PBEsol on r2SCAN+rVV10 geometries gives a vacuum-separated Hf0.5Zr0.5O2 (100) slab containing 8 cation planes and constructed from the tetragonal structure (space group P42/nmc) (1 peroxo-type O adatom(s) per 37 Å² surface cell on each side, layer-by-layer Hf/Zr ordering, indices of the 3.6 × 3.6 × 5.2 Å bulk cell) (remark: not checked against measurements; it may have no barrier to the lower form; only metastable) a surface energy per unit area (mean of both faces, relative to the crystal and free O2 at 0 K) of 1.5 J/m², a ΔE vs. bulk m-phase (P21/c) and free O2 at 0 K of 540.6 meV per cation and a size of the vacuum-level shift from one face to the other of 0.03 eV.
rev-vdW-DF2 predicts that Nb(CH3) adsorbed on the Si-terminated NbSi2(10-12) surface precovered with 9.8 Si atoms/nm² (surface cell area 1.53 nm²) (remark: this method missed its lab check on clean surfaces) has a reaction energy of formation from solid niobium, gaseous CH4 and gaseous H2 of -0.37 eV and an E_ads − E_ads(clean surface), positive if weaker of -0.69 eV.
r2SCAN gives cleavage along a (10-10) plane decorated with Ni interstitials in aluminum nitride AlN (No. 186) (wurtzite (B4), planar density of Ni: 1.62 at./nm² (1 per 4 planar primitive cells), electrically neutral cell, cut through the 1.79 Å interlayer gap, termination: Al and N on both sides, Ni on the relaxed post-cleavage surface) a Ni Bader charge of -0.17 e, a closest Ni-N contact of 1.812 Å and a vertical position of Ni with respect to the outermost host atom (positive outward) of 1.44 Å.
r2SCAN+rVV10 predicts that the reaction O-H* + SiH2(NEt2)2 → O-SiH2(NEt2)* + HNEt2 (first ligand exchange) on hydroxylated w-ZnO(10-10) (3.0 terminal OH, 3.0 bridging OH and 3.0 H2O per nm²) (1.34 nm² surface cell) (remark: not checked against measurements) has an adsorption energy of the reactant before it reacts (negative values mean binding) of -0.89 eV, a net reaction energy including product desorption, from separated reactants to separated products of 0.15 eV and a reaction energy at the most stable site found, from separated reactants to separated products of -1.02 eV.
PBEsol on r2SCAN+rVV10 geometries gives a short-circuited TiN(111)/Hf0.5Zr0.5O2(001)/TiN(111) capacitor with a polar Pca2_1 film and Ti-terminated electrodes (8 cation planes thick, ordered alloy, rock-salt TiN strained to fit the film, single domain, polarization counted from cubic fluorite, with Sn in place of all the outermost cations at its top interface, polarized toward the top interface) (remark: the same calculation in HSE06 missed its lab check; an interface reacted) an electron Schottky barrier height with polarization pointing away from the interface of 0.84 eV, a φ_Bn at the interface where P points from the film into the electrode of 1.60 eV, a p-type Schottky barrier with polarisation pointing away from the interface of 3.24 eV and a Φ_p (P pointing toward the interface) of 2.48 eV.
r2SCAN with a full core hole predicts that an O atom (neighbours Ga at 1.83 Å (which has 4 O), Ga at 1.92 Å (4 O), Ga at 1.96 Å (5 O), Zn at 2.39 Å (5 O); 3.71 Å from the defect) at an O vacancy (charge +2; the missing O was bonded to 3 Ga; nearest metals Ga at 1.9 Å, Ga at 2.6 Å, Ga at 2.8 Å, Ga at 3.0 Å and Ga at 3.0 Å) in gallium zinc oxide (amorphous, 5 Ga per 1 Zn) (spectral broadening 1 eV, measured ZnO peak used as the energy calibration standard) (remark: such values missed their lab check; a learned potential made the glass; includes a lasting rearrangement of the glass) has an O K-edge onset energy (σ = 0.25 Mb) of 532.89 eV, a centroid energy of the O K-edge absorption spectrum between 528 and 548 eV of 538.76 eV, an O K-edge XAS peak position (1st of 4 peaks) of 534.2 eV, an O K-edge photoabsorption peak location (no. 2 of 4) of 536.3 eV, an O K-edge absorption peak energy (3rd of 4 peaks) of 538.1 eV and an oxygen K-edge absorption peak energy (4th of 4 peaks) of 545.5 eV.
PBEsol on r2SCAN+rVV10 geometries gives a vacuum-separated HfO2 (101) slab containing 6 cation planes and constructed from the tetragonal structure (space group P42/nmc) (hkl with respect to a = 3.6 Å, b = 3.6 Å, c = 5.2 Å, both faces with 2 adsorbed H2O, 2 La on Hf sites and 1 O vacancy per 45 Å² supercell, dopants at the film centre) (remark: not checked against measurements; the doped film is only metastable) a solution energy (hexagonal La2O3 consumed, monoclinic HfO2 formed) of -0.176 eV per La.
rev-vdW-DF2 predicts that the transition state for diffusion of O into the Pd(111) surface (the most weakly bound atom of an adsorbed layer of 15.1 O atoms/nm² (9 per cell), with the others left on the surface, between its most stable site on the surface and that up to 2.15 Å deep) (remark: the highest saddle may be that of a move along the surface; the saddle leads to a state with a displaced host atom) has a maximum displacement d_max of any host atom in response to all O in the supercell of 0.91 Å and a host-lattice strain energy per cell due to all O atoms of 1.02 eV.
r2SCAN predicts that the V_Mo–F complex in molybdenum carbide MoC (No. 187) (F surrounded by 5 Mo and 4 C, with matrix C pushed off the regular sites) (remark: not checked against measurements) has an E_b of interstitial F to the vacancy (no ZPE, E_b > 0 for attraction) of 3.90 eV and an E_bind(F_i–vacancy) incl. ZPE (attraction positive) of 3.96 eV.
r2SCAN predicts that a Zn atom (bonded to 4 O; 4.00 Å from the defect) at interstitial H (charge -1; as H on metal; nearest metals Zn at 1.6 Å, In at 2.2 Å, Zn at 2.4 Å, Zn at 3.1 Å and In at 3.3 Å) in indium zinc oxide (amorphous, 1 In per 2 Zn) (remark: such values missed their lab check; a learned potential made the glass; usually not the lowest form at this charge) has a ⁶⁷Zn NMR quadrupolar coupling parameter C_Q of -14.5 MHz and an EFG asymmetry parameter η of 0.44.
r2SCAN predicts that an interstitial H atom (H_i) in zircon (ZrSiO4) (charge +1, C1 symmetry, atom: the defect's H, with 1 O and 1 Zr as neighbours) has a highest single-atom vibrational wavenumber with all other atoms frozen of 3099 cm⁻¹, a second-highest vibrational wavenumber from the single-atom partial Hessian (all other atoms frozen) of 1203 cm⁻¹ and a single-atom vibrational frequency in the softest direction with all other atoms frozen of 785 cm⁻¹.
rev-vdW-DF2 predicts that an ordered monolayer of the carboxylic acid C12H25NO2 (R-COOH → RCOO* + ½ H2, R = 11-aminoundecyl) on bare Co(0001) (3.81 molecules per nm², 1 per cell) (remark: not checked against measurements) has a reaction energy per molecule relative to the uncoated surface and gas-phase molecules (negative = favorable) of -1.99 eV, a reaction energy per unit area relative to the uncoated surface and gas-phase molecules (negative = favorable) of -7.6 eV/nm² and a WF of the uncoated surface of 5.22 eV.